First-principles data

| Compound | Case | Theory | Remark | Result |
|---|---|---|---|---|
| gas-phase reaction Al(CH3)ClF → AlClF + CH3 | - | r2SCAN+rVV10//PBE0-D3(BJ) | not checked against measurements | reaction enthalpy at 298 K 326.7 kJ/mol |
| gas-phase reaction SiCl3(CH2CH2CH3) + Si(OH)3(Si(OH)3) → Si(OH)3(SiCl2(CH2CH2CH3)) + SiCl(OH)3 | second reactant: a molecular model of an oxygen vacancy, which is an Si-Si bond; surface modeled: silica | PW6B95-D3(BJ)//ωB97X-D3(BJ) | not checked against measurements | reaction enthalpy at 298 K -18.1 kJ/mol |
| gas-phase silylation ScCp3 + SiH4 → Sc(SiH3)Cp2 + CpH | - | PBE0-D3(BJ)//ωB97X-D3(BJ) | not checked against measurements | reaction enthalpy at 298 K 88.3 kJ/mol |
| gas-phase reaction Hf(CH3O)(MeCp)2(CH3) + cyclo[OSiH2OSiH2] → Hf(OSiH2OSiH2CH3)(CH3O)(MeCp)2 | second reactant: a molecular model of a siloxane ring of two Si; surface modeled: silica | PBE0-D3(BJ)//ωB97X-D3(BJ) | not checked against measurements | reaction enthalpy at 298 K -215.1 kJ/mol |
| the gas-phase ligand exchange TaF5 + SiH2Cl2 → TaClF4 + SiH2ClF | - | CCSD(T)//ωB97X-D3(BJ) | not checked against measurements | reaction enthalpy at 298 K -16.2 kJ/mol |
| gas-phase reaction SiH3(NC4H8) → SiH2 + pyrrolidine | NC4H8: pyrrolidino | ωB97M-V//PBE0-D3(BJ) | not checked against measurements | reaction enthalpy at 298 K 274.0 kJ/mol; Gibbs energy of reaction at 298 K and 1 bar 228 kJ/mol; Gibbs energy of reaction at 500 K and 1 bar 196 kJ/mol; Gibbs energy of reaction at 700 K and 1 bar 165 kJ/mol |
| the gas-phase reaction Si(CH3)3(OCH3) + C6H5OH → Si(CH3)3(OC6H5) + CH3OH | second reactant: a molecular model of a phenolic hydroxyl; surface modeled: an oxidised carbon mask, or a resist | ωB97M-V//ωB97X-D3(BJ) | not checked against measurements | reaction enthalpy at 298 K 0.2 kJ/mol; Gibbs energy of reaction at 100 °C and 1 bar 7.1 kJ/mol; Gibbs energy of reaction at 200 °C and 1 bar 9.4 kJ/mol; Gibbs energy of reaction at 300 °C and 1 bar 11.9 kJ/mol; Gibbs energy of reaction at 400 °C and 1 bar 14.4 kJ/mol |
| the gas-phase addition WOF4 + NH3 → W(NH2)(OH)F4 | - | r2SCAN-D4//ωB97X-D3(BJ) | not checked against measurements | reaction enthalpy at 298 K -3.1 kJ/mol |
| gas-phase reaction SiH4 + HF → SiH3F + H2 | - | PBE0-D3(BJ) | - | reaction enthalpy at 298 K -100.1 kJ/mol; reaction entropy at 298 K and 1 bar -9 J/(mol K) |
| gas-phase reaction Ti(N(CH3)2)2Cl2 → Ti(CH3NCH2)Cl2 + HN(CH3)2 | - | r2SCAN+rVV10//PBE0-D3(BJ) | not checked against measurements | reaction enthalpy at 298 K 227.6 kJ/mol |
| gas-phase reaction CH3NCHC(CH2)OH → CH2C(OH)CHN + CH3 | - | optB88-vdW//PBE0-D3(BJ) | - | reaction enthalpy at 298 K 328.3 kJ/mol |
| gas-phase reaction Si(NMe2)3(OEt) → SiH(NMe2)3 + MeCHO | - | PBE0-D3(BJ) | not checked against measurements | reaction enthalpy at 298 K 183.5 kJ/mol; reaction entropy at 298 K and 1 bar 183 J/(mol K) |
| RhCl3 + SiH3 → RhCl2 + SiH3Cl (abstraction, gas phase) | - | PW6B95-D3(BJ)//ωB97X-D3(BJ) | the same calculation in ωB97M-V missed its lab check on transition metals' reaction enthalpies; a ground state's spin is unsure | reaction enthalpy at 298 K -257.1 kJ/mol |
| gas-phase reaction SiH3I → SiH2 + HI | - | r2SCAN-D4//PBE0-D3(BJ) | - | reaction enthalpy at 298 K 321.2 kJ/mol |
| gas-phase reaction of Rh(CH$_2$CHCH$_2$)$_3$ with CH$_3$CH(CH$_3$)OH to form Rh(CH$_3$CH(CH$_3$)O)(CH$_2$CHCH$_2$)$_2$ by proton transfer and CH$_3$CHCH$_2$ elimination | - | PW6B95-D3(BJ)//ωB97X-D3(BJ) | the same calculation in ωB97M-V missed its lab check on transition metals' reaction enthalpies | reaction enthalpy at 298 K 54.5 kJ/mol |
| CuCl + CH$_3$ → Cu + CH$_3$Cl (abstraction, gas phase) | - | PBE0-D3(BJ)//ωB97X-D3(BJ) | the same calculation in ωB97M-V missed its lab check on transition metals' reaction enthalpies | reaction enthalpy at 298 K 1.9 kJ/mol |
| gas-phase reaction SiF3CH3 → SiF2CH2 + HF | - | PBE0-D3(BJ) | not checked against measurements | reaction enthalpy at 298 K 427.4 kJ/mol; reaction entropy at 298 K and 1 bar 149 J/(mol K) |
| gas-phase reaction HfI4 + SiCl(OSiH3)3 → HfClI3 + SiI(OSiH3)3 | second reactant: a molecular model of a chloride; surface modeled: silica | r2SCAN-D4//ωB97X-D3(BJ) | not checked against measurements | reaction enthalpy at 298 K 5.9 kJ/mol |
| gas-phase oxidative addition of H$_2$ to Ir(acac) to form IrH$_2$(acac) | acac: acetylacetonate | r2SCAN-D4//ωB97X-D3(BJ) | the same calculation in ωB97M-V missed its lab check on transition metals' reaction enthalpies | reaction enthalpy at 298 K -195.7 kJ/mol |
| the gas-phase ligand exchange SiH3N(CH3)2 + Al(CH3)3 → SiH2(CH3)(N(CH3)2) + AlH(CH3)2 | - | PBE0-D3(BJ)//ωB97X-D3(BJ) | not checked against measurements | reaction enthalpy at 298 K -3.5 kJ/mol |
| reaction of GeCl$_4$ with SiH$_4$ to form GeCl$_3$SiH$_3$ and HCl in the gas phase | - | PBE0-D3(BJ)//ωB97X-D3(BJ) | not checked against measurements | reaction enthalpy at 298 K 26.8 kJ/mol |
| gas-phase oxidative addition RhCp + CH4 → RhH(CH3)Cp | - | PBE0-D3(BJ)//ωB97X-D3(BJ) | the same calculation in ωB97M-V missed its lab check on transition metals' reaction enthalpies | reaction enthalpy at 298 K -53.0 kJ/mol |
| gas-phase reaction TiI4 + SiH4 → TiHI3 + SiH3I | - | ωB97M(2)//PBE0-D3(BJ) | not checked against measurements | reaction enthalpy at 298 K 123.3 kJ/mol |
| gas-phase reaction GaMe2(OiPr) + NH3 → GaMe(NH2)(OiPr) + CH4 | - | ωB97M-V//PBE0-D3(BJ) | not checked against measurements | reaction enthalpy at 298 K -49.4 kJ/mol; Gibbs energy of reaction at 298 K and 1 bar -48 kJ/mol; Gibbs energy of reaction at 500 K and 1 bar -48 kJ/mol; Gibbs energy of reaction at 700 K and 1 bar -47 kJ/mol |